Ta4V2FeRu (space group No. 123), superlattice, 1/1 stacking by TASK → density of electronic states g(E) within roughly 0.4 eV on either side of the Fermi level 0.631 states/eV per atom, spin polarization around the Fermi energy 7.27 %, maximum spin magnetic moment on a single atom 1.906 μ_B